When a Si dangling bond (backed by three O) with added SH near the interface of SiO2 on Si0.75Ge0.25(110) strained to Si (4.3 Å into the a-SiO$_2$ from interface 2) is calculated with r²SCAN (remark: one site in one model; shallow levels aren't counted; a lower structure may be missing), the q (E$_{VBM}$ ≤ E$_F$ ≤ E$_{CBM}$, Si$_{0.75}$Ge$_{0.25}$) is 0.00 e.